DFT results

compound; symmetry; system; functional; calculated band-gap energy [eV]
Hf1 Nb3 Ru2; P4/mmm, No. 123; -; HISS; 0.00
Ag1 Al3 Sc4; I4/mmm, No. 139; -; HISS; 0.00
As2 Cu2 K1; I4/mmm, No. 139; -; HSE06; 0.00
antiperovskite Sr3SnO; -; +1.6% [001] uniaxial strain, lateral dimensions fixed; HSE06; 0.17